Simulation summary

At the HSE06 level, C on Si's site next to O on C's site in 4H-SiC (space group P63mc) (4H polytype, charge +1, spin 1/2, on the hexagonal site of C and the quasi-cubic site of Si, about Cs symmetry, nucleus: Si with 4 C at 1.88 to 1.93 Å, 3.04 Å from the atom with the most spin, mean of 2 alike) (remark: the isotropic part lacks core polarization) shows an eigenvalue of A(²⁹Si) closest to zero of -21.4 MHz, an intermediate-magnitude principal value of the ²⁹Si hyperfine tensor of -22.3 MHz and a largest-magnitude principal component of A(²⁹Si) of -28.0 MHz.